Calculated properties

1. isolated neutral Y–Nb atom pair, lowest electronic state found, head-on collision, vs. center-of-mass energy: scalar-relativistic MP2 (remark: not checked against measurements; less sure, as one determinant describes the pair poorly; far from CCSD(T), as second order isn't enough) minimum internuclear distance at a collision energy of 1 eV 1.789 Å, minimum internuclear distance at a collision energy of 3 eV 1.718 Å
2. isolated neutral V–Ge atom pair, lowest electronic state found, head-on collision, vs. center-of-mass energy: scalar-relativistic CCSD(T) (remark: not checked against measurements; less sure, as one determinant describes the pair poorly) minimum internuclear distance at a collision energy of 30 eV 1.265 Å
3. an isolated pair of neutral K and La atoms, lowest electronic state found, head-on collision, by centre-of-mass energy: scalar-relativistic MP2 (remark: not checked against measurements) minimum internuclear distance at a collision energy of 1000 eV 0.605 Å
4. isolated neutral Ru–Ag atom pair, lowest electronic state found, head-on collision, vs. center-of-mass energy: scalar-relativistic r2SCAN (remark: not checked against measurements) minimum internuclear distance at a collision energy of 1000 eV 0.697 Å, minimum internuclear distance at a collision energy of 3000 eV 0.4981 Å
5. isolated neutral S–Co atom pair, lowest electronic state found, head-on collision, vs. center-of-mass energy: scalar-relativistic LDA (remark: not checked against measurements) minimum internuclear distance at a collision energy of 1 eV 1.444 Å, minimum internuclear distance at a collision energy of 3 eV 1.393 Å, minimum internuclear distance at a collision energy of 10 eV 1.274 Å, minimum internuclear distance at a collision energy of 30 eV 1.097 Å, minimum internuclear distance at a collision energy of 100 eV 0.871 Å, minimum internuclear distance at a collision energy of 300 eV 0.681 Å
6. isolated neutral In–Sn atom pair, lowest electronic state found, head-on collision, vs. center-of-mass energy: scalar-relativistic Hartree-Fock (remark: not checked against measurements) minimum internuclear distance at a collision energy of 1 eV 2.229 Å, minimum internuclear distance at a collision energy of 3 eV 2.083 Å, minimum internuclear distance at a collision energy of 10 eV 1.815 Å, minimum internuclear distance at a collision energy of 30 eV 1.533 Å, minimum internuclear distance at a collision energy of 100 eV 1.244 Å, minimum internuclear distance at a collision energy of 300 eV 0.993 Å
7. an isolated pair of neutral S and As atoms, lowest electronic state found, head-on collision, by centre-of-mass energy: scalar-relativistic r2SCAN (remark: not checked against measurements) minimum internuclear distance at a collision energy of 1000 eV 0.508 Å, minimum internuclear distance at a collision energy of 3000 eV 0.3354 Å
8. isolated neutral Sb–Cs atom pair, lowest electronic state found, head-on collision, vs. center-of-mass energy: scalar-relativistic MP2 (remark: not checked against measurements) minimum internuclear distance at a collision energy of 1 eV 2.574 Å, minimum internuclear distance at a collision energy of 3 eV 2.277 Å, minimum internuclear distance at a collision energy of 10 eV 1.958 Å, minimum internuclear distance at a collision energy of 30 eV 1.656 Å, minimum internuclear distance at a collision energy of 100 eV 1.313 Å, minimum internuclear distance at a collision energy of 300 eV 1.024 Å
9. isolated neutral O–Lu atom pair, lowest electronic state found, head-on collision, vs. center-of-mass energy: scalar-relativistic ωB97M-V (remark: not checked against measurements) minimum internuclear distance at a collision energy of 1 eV 1.350 Å, minimum internuclear distance at a collision energy of 3 eV 1.312 Å, minimum internuclear distance at a collision energy of 10 eV 1.215 Å, minimum internuclear distance at a collision energy of 30 eV 1.061 Å, minimum internuclear distance at a collision energy of 100 eV 0.858 Å, minimum internuclear distance at a collision energy of 300 eV 0.670 Å
10. isolated neutral P–S atom pair, lowest electronic state found, head-on collision, vs. center-of-mass energy: scalar-relativistic r2SCAN (remark: not checked against measurements) minimum internuclear distance at a collision energy of 1000 eV 0.4232 Å, minimum internuclear distance at a collision energy of 3000 eV 0.2573 Å
11. isolated neutral As–Ir atom pair, lowest electronic state found, head-on collision, vs. center-of-mass energy: scalar-relativistic ωB97M-V (remark: not checked against measurements) minimum internuclear distance at a collision energy of 1000 eV 0.676 Å, minimum internuclear distance at a collision energy of 3000 eV 0.501 Å
12. isolated neutral He–Cl atom pair, lowest electronic state found, head-on collision, vs. center-of-mass energy: scalar-relativistic Hartree-Fock (remark: not checked against measurements) minimum internuclear distance at a collision energy of 1000 eV 0.1832 Å, minimum internuclear distance at a collision energy of 3000 eV 0.0928 Å
13. isolated neutral Na–Br atom pair, lowest electronic state found, head-on collision, vs. center-of-mass energy: scalar-relativistic CCSD(T) (remark: not checked against measurements) minimum internuclear distance at a collision energy of 1000 eV 0.460 Å, minimum internuclear distance at a collision energy of 3000 eV 0.3026 Å
14. isolated neutral Lu–Pt atom pair, lowest electronic state found, head-on collision, vs. center-of-mass energy: scalar-relativistic CCSD(T) (remark: not checked against measurements; lacks spin-orbit coupling, which matters here) minimum internuclear distance at a collision energy of 1 eV 1.774 Å, minimum internuclear distance at a collision energy of 3 eV 1.724 Å, minimum internuclear distance at a collision energy of 10 eV 1.608 Å, minimum internuclear distance at a collision energy of 30 eV 1.436 Å, minimum internuclear distance at a collision energy of 100 eV 1.204 Å
15. isolated neutral Zn–Lu atom pair, lowest electronic state found, head-on collision, vs. center-of-mass energy: scalar-relativistic Hartree-Fock (remark: not checked against measurements) minimum internuclear distance at a collision energy of 1000 eV 0.650 Å, minimum internuclear distance at a collision energy of 3000 eV 0.4742 Å
16. isolated neutral W–Re atom pair, lowest electronic state found, head-on collision, vs. center-of-mass energy: scalar-relativistic r2SCAN (remark: not checked against measurements) minimum internuclear distance at a collision energy of 300 eV 0.979 Å, minimum internuclear distance at a collision energy of 1000 eV 0.758 Å, minimum internuclear distance at a collision energy of 3000 eV 0.578 Å